When the point defect As_Se in MgHg3Se2Te2 [No. 35] (1/8 substitution) is calculated with r2SCAN meta-GGA, the a is 8.954 Å, the cell parameter along the b axis is 8.938 Å, the unit cell dimension c is 6.324 Å, the mean distance between the dopant and its 4 nearest neighbours is 2.569 Å and the volumetric strain based on volume per atom is -0.291 %.
When the RhSn4(001) surface [No. 142] (5.8 Å slab) is calculated with r2SCAN meta-GGA, the density of states within about 0.2 eV of the Fermi energy is 0.507 states/eV per atom.
When the point defect Zn_Fe in MnFeSi2 [No. 123] (1/8 substitution) is calculated with PET-OMat-S (machine-learned potential), the substitution energy is 2.30 eV.
When the VB3(11-20) surface [No. 166] (7.3 Å slab) is calculated with DFT (PBEsol), the density of states within about 0.2 eV of the Fermi energy is 0.323 states/eV per atom.
When the Ti3Zn2Ga(100) surface [No. 65] (7.9 Å slab) is calculated with vdW-DF2 (remark: doubtful: it includes the strain energy of another functional's geometry), the surface energy per unit area is 1.31 J m⁻².
We ran DFT (PBEsol) on Ag4CuIn [No. 123] and found that its formation energy from the elements is 0.03 eV/atom.
We ran WC on the ordered In0.5Ga0.5S(010) surface [No. 15] (11.9 Å slab) and found that its surface energy per unit area is 0.22 J m⁻².
We ran HSEsol on the (100) surface of NbSn2 [I4/mmm] (9.1 Å film) and found that its density of states within about 0.2 eV of the Fermi energy is 0.600 states/eV per atom.
We ran DFT (PBEsol) on ScZr5Ru4 [No. 123] and found that its bulk modulus is 145 GPa.
When an ultrathin sheet of NbMo2SSe5 [No. 8] (1L) is calculated with vdW-DF2, the workfunction is 5.69 eV.
We ran r²SCAN+D3(BJ) on PtSeS [No. 156] and found that its ρ is 8.626 g/cc, its mean nearest-neighbour distance is 2.441 Å, its mean bond length at the S site for 3-fold coordination is 2.419 Å and its mean bond length at the Se site for 3-fold coordination is 2.484 Å.
When the Cr4AuGaC2(11-20) surface [No. 187] (7.1 Å slab) is calculated with r2SCAN meta-GGA (remark: doubtful), the surface energy per unit area is 1.46 J m⁻².